Calculated properties

r2SCAN run on LaPt3Au9 in C2/m finished: formation energy = -0.30 eV per atom
r²SCAN+rVV10 run on SnCa5Se6 in C2/m finished: formation energy = -2.00 eV per atom